Calculated properties

At the DFT-r2SCAN level, Ti4TaGe3 in I4/mcm shows a mean Ti Bader volume of 11.6 Å3, a mean Ta Bader volume of 17.1 Å3 and a mean Ge Bader volume of 21.8 Å3.
According to r2SCAN+rVV10, (BIBr2)(BI3) in Pm has a mean B Bader volume of 8.9 Å3, a mean I Bader volume of 46.9 Å3 and a mean Br Bader volume of 40.8 Å3.
According to r2SCAN+U, K2TlMoF6 in P2_1/c has a mean K Bader volume of 19.9 Å3, a mean Tl Bader volume of 29.9 Å3, a mean Mo Bader volume of 13.0 Å3 and a mean F Bader volume of 16.6 Å3.
At the DFT-r2SCAN level, MnCu5 in Cmmm shows a mean Mn Bader volume of 11.1 Å3 and a mean Cu Bader volume of 12.2 Å3.
At the DFT-r2SCAN level, Pd2CuAg5 in Pbam shows a mean Pd Bader volume of 17.1 Å3, a mean Cu Bader volume of 12.7 Å3 and a mean Ag Bader volume of 16.1 Å3.
According to DFT-r2SCAN, Sc2PtAl3 in R-3m has a mean Sc Bader volume of 12.0 Å3, a mean Pt Bader volume of 33.4 Å3 and a mean Al Bader volume of 15.4 Å3.
At the DFT-r2SCAN level, Ba2CaPt7B2 in R-3m shows a mean Ba Bader volume of 22.3 Å3, a mean Ca Bader volume of 12.4 Å3, a mean Pt Bader volume of 20.7 Å3 and a mean B Bader volume of 6.3 Å3.
According to r2SCAN+rVV10, Ba6Sb3O in Cmc21 has a mean Ba Bader volume of 35.4 Å3, a mean Sb Bader volume of 67.6 Å3 and a mean O Bader volume of 21.9 Å3.
At the DFT-r2SCAN level, TaV6Al in Amm2 shows a mean Ta Bader volume of 19.1 Å3, a mean V Bader volume of 13.2 Å3 and a mean Al Bader volume of 15.0 Å3.
At the DFT-r2SCAN level, SrCaAu2 in P4/mmm shows a mean Sr Bader volume of 19.5 Å3, a mean Ca Bader volume of 13.7 Å3 and a mean Au Bader volume of 34.3 Å3.
According to r2SCAN+rVV10, xilingolite (Pb3Bi2S6) has a mean Pb Bader volume of 24.7 Å3, a mean Bi Bader volume of 22.2 Å3 and a mean S Bader volume of 28.3 Å3.
At the DFT-r2SCAN level, U2Co3BeSi4 in P-4m2 shows a mean U Bader volume of 19.1 Å3, a mean Co Bader volume of 13.8 Å3, a mean Be Bader volume of 3.0 Å3 and a mean Si Bader volume of 15.3 Å3.
At the DFT-r2SCAN level, CoNiSi4 in P4/mmm shows a mean Co Bader volume of 13.2 Å3, a mean Ni Bader volume of 13.5 Å3 and a mean Si Bader volume of 12.3 Å3.
At the DFT-r2SCAN level, Mg2RuGa3 in Cmcm shows a mean Mg Bader volume of 6.3 Å3, a mean Ru Bader volume of 24.9 Å3 and a mean Ga Bader volume of 20.1 Å3.
At the DFT-r2SCAN level, CaGaAl in P-6m2 shows a mean Ca Bader volume of 14.7 Å3, a mean Ga Bader volume of 35.0 Å3 and a mean Al Bader volume of 18.6 Å3.
At the r2SCAN+rVV10 level, Ba2HgNpS6 in P2_1/c shows a mean Ba Bader volume of 26.6 Å3, a mean Hg Bader volume of 21.3 Å3, a mean Np Bader volume of 17.1 Å3 and a mean S Bader volume of 29.2 Å3.
At the DFT-r2SCAN level, Ca2ScNbO6 in C2/m shows a mean Ca Bader volume of 12.0 Å3, a mean Sc Bader volume of 8.1 Å3, a mean Nb Bader volume of 8.7 Å3 and a mean O Bader volume of 13.7 Å3.
At the DFT-r2SCAN level, PdCuZnAl in P4mm shows a mean Pd Bader volume of 19.5 Å3, a mean Cu Bader volume of 15.1 Å3, a mean Zn Bader volume of 12.2 Å3 and a mean Al Bader volume of 6.8 Å3.
According to r2SCAN+rVV10, BaNdAgS3 in Cmcm has a mean Ag Bader volume of 19.3 Å3, a mean Ba Bader volume of 26.4 Å3, a mean Nd Bader volume of 18.6 Å3 and a mean S Bader volume of 28.9 Å3.
At the DFT-r2SCAN level, LaIn3 in I4/mmm shows a mean La Bader volume of 24.1 Å3 and a mean In Bader volume of 28.5 Å3.
According to r2SCAN+rVV10, C7H11ClN2OS in C2 has a mean C Bader volume of 8.6 Å3, a mean H Bader volume of 5.7 Å3, a mean O Bader volume of 17.2 Å3, a mean N Bader volume of 10.6 Å3, a mean S Bader volume of 25.6 Å3 and a mean Cl Bader volume of 33.8 Å3.
According to DFT-r2SCAN, Y3Cu2 in P4/mbm has a mean Y Bader volume of 20.8 Å3 and a mean Cu Bader volume of 27.8 Å3.
At the DFT-r2SCAN level, Mg6Zn5Al in Cmmm shows a mean Mg Bader volume of 6.4 Å3, a mean Zn Bader volume of 28.6 Å3 and a mean Al Bader volume of 30.7 Å3.
At the DFT-r2SCAN level, Hf2RuIn in P4/mmm shows a mean Hf Bader volume of 15.5 Å3, a mean Ru Bader volume of 21.3 Å3 and a mean In Bader volume of 25.6 Å3.